DFT results

## GaN(10-10) terminated by one OH per top Ga and one H per top N, after OH→Cl substitution of 1.0 per nm², reaction OH(surface) + 1/2 Cl2(g) → Cl(surface) + 1/2 O2(g) + 1/2 H2(g), cell area 0.99 nm²
RPBE//r²SCAN+rVV10 results
remark: not checked against measurements
mean reaction energy (from zero up to this coverage): 1.00 eV